Computed values

1. InAl$_{2}$PAs$_{2}$ (Immm): HSE06 volume per atom 19 Å3/atom
2. Pd$_{2}$GaSi (P4/mmm): HSE06 theoretical bandgap 0.0 eV
3. Pt$_{3}$Cd$_{2}$ (C2/m): optB88-vdW volume per atom 17 Å3/atom
4. SSeSn₂Te₂ (#156): rVV10 volume per atom 29 Å3/atom
5. Ca$_{2}$MnI$_{6}$ (P$\bar{3}$1m): r2SCAN+rVV10 (remark: doubtful) electron band mass 1.64 m₀
6. AgAu (Pmma), on the lattice of PdAu: PBEsol theoretical bandgap 0.0 eV
7. CsKH$_{2}$Cl$_{4}$ (I422): r2SCAN E$_{f}$ -1.4 eV per atom
8. ScPt$_{2}$Zn$_{3}$ (P6/mmm), ε$_{biax}$ = +1% in the (0001) plane: PET-MAD-S 1.6 (machine-learned potential) E(ε) − E(0) 1.934 meV per atom, average in-plane stress (tensile positive) 1.894 GPa